crystal & case & theory & remark & reaction energy at infinite separation of the adsorbed species [eV] \\
\hline
the reaction N2* → 2 N* on Ru(0001) precovered with 11.8 O per nm² & 1.02 nm² cell & r2SCAN+rVV10//rev-vdW-DF2 & not checked against measurements & 0.99 \\
C2* → 2 C* on the Mo(111) surface & - & rev-vdW-DF2 & not checked against measurements & 0.78 \\